Ga2GeNi12Ta in I4/mmm by MACE-MPA-0 (machine-learned potential) => volume 11.7 Å³ per atom
Rb2BaCd2Se4 in C2/m by B3LYP => computed band gap 2.49 eV
HfNi6Sb in P4/mmm by rSCAN => computed band gap 0.00 eV
Ir2Nb5Ti in P-4m2 by SevenNet-l3i5 (machine-learned potential) => lowest optical phonon at the zone centre (negative if imaginary) 55.66 cm⁻¹
C7H5BrS2 in P21 by r2SCAN => hole mass (harmonic mean over directions) 2.516 m_e
TiRh4ZnCdAl in P4mm, +2% uniaxial strain along [001] by r2SCAN => mean transverse strain -0.712 %
AgLiO4W in I-4 by GW (G0W0@HSE06) => computed smallest direct gap 5.798 eV
InO6Sc2Ti in R3 by PBEsol => density of states within about 0.2 eV of the Fermi level 0.418 states/eV per atom, spin polarisation near the Fermi level 66.22 %, largest spin moment on one atom 0.621 μB